Within r2SCAN+D4, NbO₂Br [Pnma, orthorhombic] is found to have a magnetic moment per atom of 0.0 μB per atom.
Within DFT (r2SCAN), SnNi₂Ce₂ [Immm, orthorhombic] is found to have a magnetic moment per atom of 0.4 μB per atom.
HgF₂ [P6̄2m, hexagonal] was studied in r2SCAN+D4, where its magnetic moment per atom equals 0.0 μB per atom.
CdLa [Pmma, orthorhombic] was studied in DFT (r2SCAN) (remark: the magnetic order is undecided), where its magnetic moment per atom equals 0.2 μB per atom.